First-principles data

diamond cubic silicon (Fd-3m), Tl_Si, charge 0, spin 1/2, about C3v symmetry, nucleus: Si with 3 Si at 2.32 to 2.35 Å and 1 Tl at 2.53 Å, 4.14 Å from the atom with the most spin, mean of 3 alike by PBEsol on HSE06 geometries (remark: probably depends on the cell's size) -> atomic spin population (Voronoi partitioning) 0.019 electrons